Calculated properties

[HSE] BaCa₂La₃Ge₃Sn₃ (C2, No. 5) (remark: doubtful: it includes the strain energy of another functional's geometry): formation energy referenced to the Amm2 phases of CaLaGeSn and BaLaGeSn = 14.31 meV per atom
[HSE03] Ba2CaLa3Ge3Sn3 (C2) (remark: doubtful: it includes the strain energy of another functional's geometry): formation energy referenced to the Amm2 phases of CaLaGeSn and BaLaGeSn = 14.34 meV per atom